First-principles data

* orthorhombic Co2 Ge1 Pt1 Si1 (Amm2), at 4 gigapascals: PBEsol+DMFT computed band gap E_g 0.00 eV
* orthorhombic Al1 As1 O4 (C2221): GLLB-SC computed minimum direct band gap 7.716 eV